Calculated properties

Within harmonic transition-state theory on RPBE//rev-vdW-DF2, SiH3Cl* → SiH2Cl* + H* over Si-terminated TaSi2(10-12) in the presence of 7.9 CH3O per nm² (1.53 nm² of surface per periodic cell) (remark: the layer has a lower arrangement that the search missed; the saddle has no imaginary mode on a rigid slab; the surface itself rearranges; the search may have missed a lower arrangement of the layer; may include a further rebuilding of the surface; any barrier to entering the layer is left out; the saddle is mainly another motion than the bond's breaking) is found to have a log10 of the reactive sticking probability at 300 °C, assuming no blocking by the layer of -14.6.
the reaction N2H4* → 2 NH2* on Mo(321) precovered with 1.2 PhEt per nm² (1.67 nm² cell, PhEt: ethylbenzene) was studied in harmonic transition-state theory on rev-vdW-DF2 (remark: this method missed its lab check on clean surfaces' barriers), where its log10 kf(200 °C) in s⁻¹ equals 12.5, its log10 kf(300 °C) in s⁻¹ equals 12.7, its log10 kf(400 °C) in s⁻¹ equals 12.8 and its log10 of the site-normalized backward rate constant in s⁻¹ at unit coverages, 300 °C equals -19.4.